First-principles data

Within PBEsol, the band of the bend of SiH bonded to three Si (4 modes per cell) at the reacting site before the step SiH3Cl(g) → SiH3* + Cl* (at two bonded surface atoms (bare Si and bare Si)) on otherwise H-covered Si(110) (1.3 nm² cell) is found to have an intensity-weighted harmonic frequency ΣI_iω_i/ΣI_i of 592 cm⁻¹. A surface O atom (bonded to Zn and Ga, and to Ga of the adsorbate; 0.6 Å below the adsorbate-free surface's top heavy atom) beside the adsorbed product of the step O-GaMe2* + H2O → O-GaMe(OH)* + CH4 (earlier: GaMe3 binds at O-H and loses Me as CH4) on amorphous InGaZnO4 with 6.9 OH per nm² (coverage 0.86 per nm²) was studied in r2SCAN ΔSCF on r2SCAN+rVV10 geometries (remark: its lab check passed, but had no case like this; one small patch, and a learned potential made the glass; the surface is metastable, as it has a lower form; the product may have lower forms), where its O 1s core-level binding energy (CLBE, from the surface's pre-adsorption vacuum level, aligned to one measured peak) equals 535.08 eV, its binding energy offset of the oxygen 1s photoemission peak from the substrate's own peak equals 0.54 eV, its O 1s CLS in the initial-state approximation, relative to the substrate peak equals -0.04 eV and its final-state term of ΔEB(O 1s) relative to the substrate peak equals 0.58 eV.